r²SCAN predicts that Ti2Pd3Cu4 (C2/m) has a plasma energy of 3.49 eV, a v<sub>F</sub>,rms of 4.29 ×10⁵ m/s, a λ × ρ<sub>0</sub> of 19.1 ×10⁻¹⁶ Ω m², a lowest Drude plasma frequency of 2.98 eV, an ω<sub>p</sub>,max of 4.03 eV and a resistivity–mean free path product along the best axis of 15.0 ×10⁻¹⁶ Ω m².
r²SCAN gives orthorhombic Au<sub>3</sub>Ba<sub>3</sub>Zn<sub>2</sub> (Cmcm) a plasma energy of 2.48 eV, a v<sub>F</sub>,rms of 3.23 ×10⁵ m/s, a λ × ρ<sub>0</sub> of 29.3 ×10⁻¹⁶ Ω m², a lowest Drude plasma frequency of 2.24 eV, an ω<sub>p</sub>,max of 2.74 eV and a resistivity–mean free path product along the best axis of 26.3 ×10⁻¹⁶ Ω m².
r²SCAN gives rhombohedral Au<sub>15</sub>Ca<sub>2</sub>In<sub>2</sub> (R-3m) a plasma energy of 4.43 eV, a v<sub>F</sub>,rms of 6.49 ×10⁵ m/s, a λ × ρ<sub>0</sub> of 17.5 ×10⁻¹⁶ Ω m², a lowest Drude plasma frequency of 4.03 eV, an ω<sub>p</sub>,max of 5.14 eV and a resistivity–mean free path product along the best axis of 14.1 ×10⁻¹⁶ Ω m².
r²SCAN gives orthorhombic AuCaZn (Imm2) a plasma energy of 4.96 eV, a v<sub>F</sub>,rms of 6.33 ×10⁵ m/s, a λ × ρ<sub>0</sub> of 14.4 ×10⁻¹⁶ Ω m², a lowest Drude plasma frequency of 3.69 eV, an ω<sub>p</sub>,max of 5.77 eV and a resistivity–mean free path product along the best axis of 11.4 ×10⁻¹⁶ Ω m².